- Sc,Cl-codoped polar orthorhombic ZrO<sub>2</sub> (Pca2₁) with Sc on 6.25% of cation sites and Cl on 3.12% of anion sites, fully relaxed, single Zr<sub>30</sub>Sc<sub>2</sub>O<sub>62</sub>Cl<sub>2</sub> SQS: r2SCAN+rVV10 average effective coordination number of Cl 3.1, average bond distance of Cl to its bonded neighbors 2.468 Å